Within ωB97X-D3(BJ), the reactant complex of the gas-phase ligand exchange SiH3N(CH3)2 + BCl3 → SiH2ClN(CH3)2 + BHCl2 (singlet) is found to have a S_rel (298 K, 1 bar, separated reactants as zero) of -192.3 J/(mol K), an additional inter-reactant N–B bond distance of 1.62 Å, a Mayer bond index of the additional N–B bond joining the two reactants of 0.81 and a net charge of the first reactant fragment from Hirshfeld population analysis of 0.34 e.

The boron–lithium complex (B_Si–Li_i) in silicon-I (defect charge of 0) was studied in r2SCAN (remark: such values missed their lab check; one k-point can split like atoms by about 0.3 eV; the frozen core may make Si's shifts 10 to 20% too large), where its Si 2p core-electron binding energy shift ΔCEBE referenced to defect-free bulk (initial-state model, mean of 2 atoms at a distance of 5.3 Å from the defect centre) equals 0.13 eV.

A C atom (in C6H17HfN2Se; bonded to 3 H and N; one of 2 alike) of the adsorbed product of the step O-Hf(NEtMe)3* + H2Se → O-Hf(NEtMe)2(SeH)* + HNEtMe (earlier: Hf(NEtMe)4 binds at O-H and loses NEtMe as HNEtMe) on (101) face of alpha-cristobalite SiO2 carrying 4.9 hydroxyls per square nanometre as single silanols (surface coverage 0.61 nm⁻²) was studied in PBEsol ΔSCF on r²SCAN+rVV10 geometries (remark: its lab check passed, but had no case like this; the product may have lower forms), where its binding energy Eb of the carbon 1s level with respect to the vacuum level of the surface without adsorbates (calibrated to one measured line) equals 290.58 eV.

Within LDA, Lu-doped wurtzite AlN with Lu on 16.7% of cation sites (film orientation (0001), -1% biaxial strain, single quasi-random Al40Lu8N48 supercell, mono-domain) (remark: not checked against measurements) is found to have a stiffness coefficient C11 of 340 GPa, a stiffness coefficient C12 of 156 GPa, a stiffness coefficient C13 of 131 GPa, a stiffness coefficient C33 of 302 GPa and a stiffness coefficient C44 of 93 GPa.

Within PBEsol, a lone Ru adatom on an In-doped Ru(0001) surface (1/4 of top-layer sites substituted) (remark: the added element's arrangement is assumed) is found to have a dTS(ad–Ru), shortest, lowest-barrier hop of 2.19 Å, an adatom z coordinate at the saddle point of the easiest hop, with the clean surface's topmost atom at z = 0 of 1.29 Å, a net Bader charge at the saddle point of the lowest-energy hopping path of -0.13 e and a size of the adatom's Hirshfeld spin moment at the activated state of the easiest hop of 0.00 μB.

Within r²SCAN+rVV10, a Si atom (bonded to 3 Cl and Si, and to 2 O of the surface) of intact adsorbed Si2Cl6 on hydroxylated m-HfO2(-111) with terminal and bridging OH coverages of 2.3 and 2.3 nm⁻² (surface coverage 0.76 nm⁻²) (remark: partly dissociated, with a bond stretched by over 18%; at best metastable, as a reacted form is lower) is found to have a smallest bonded Si–Cl distance of 2.22 Å, a longest Si-Cl bond distance of 2.50 Å, a d(Si–Si) of 2.36 Å, a d_min(Si_ads–O_surf) of 1.72 Å, a longest adsorbate–surface Si–O bond of 1.74 Å and a z − z(top heavy atom of the adsorbate-free surface) of 0.6 Å.

The reaction O-H* + AlMe3 → O-AlMe2* + CH4 (first ligand exchange) on amorphous InGaZnO4 with 6.9 OH per nm² (1.16 nm² cell) was studied in r²SCAN+rVV10 (remark: one patch of a glass that a learned potential made), where its net Bader charge of the reacting O atom at the saddle point equals -1.26 e, its net Bader charge of the reacting H atom at the saddle point equals 0.45 e, its net Bader charge of the reacting Al atom at the saddle point equals 2.44 e and its net Bader charge of the reacting C atom at the saddle point equals -0.62 e.

An O atom (bonded to 3 Ga; 2.79 Å from the defect) at interstitial H (charge +1; as a hydroxyl; nearest metals Ga at 2.4 Å, Ga at 2.5 Å, Ga at 3.0 Å, Ga at 3.3 Å and Ga at 3.4 Å) in a-Ga2O3 was studied in r2SCAN (remark: not checked against measurements; a learned potential made the glass; without the cell's charged background, about 0.2 eV higher per unit of positive charge; with the core hole its sign may differ), where its initial-state O 1s core-level binding energy shift relative to the O average in the defect-free film equals -0.31 eV and its initial-state ΔBE(O 1s) vs. the same atom without the defect equals 0.05 eV.

Within r²SCAN-D4//ωB97X-D3(BJ), electron-impact cracking of GaH(NH3) gas to Ga(NH3)⁺ + H + 2e⁻ (remark: not checked against measurements) is found to have a 0 K thermochemical threshold energy of 7.88 eV.

gaseous GaEt (name: ethylgallium) was studied in ωB97M-V//ωB97X-D3(BJ) (remark: not checked against measurements), where its adiabatic ionisation energy equals 7.38 eV.

tungsten [Im-3m, no. 229] (shear plane (112), shear direction [-1-11], constant isotropic confining pressure 4 GPa, all other stresses relaxed, stress and strain zeroed after pressurization) was studied in r2SCAN, where its strain normal to the shear plane at 19.2% shear strain equals 1.8 % and its strain normal to the shear plane at 21% shear strain equals 2.0 %.

Cd-doped tetragonal (P42/nmc) HfO2 with Cd on 6.25% of cation sites and compensating vacancies on 3.12% of O sites (fully relaxed, single Hf30Cd2O62 SQS) was studied in LDA (remark: the same calculation in r2SCAN+rVV10 missed its lab check; the tetragonal cell is distorted, and is tetragonal only on average), where its tr(ε^S)/3 (static, relative) equals 26.5, its lowest principal low-frequency permittivity at constant strain, electronic plus ionic equals 23.3, its second-largest principal static permittivity at constant strain equals 27.0 and its largest principal static dielectric constant at fixed strain equals 29.3.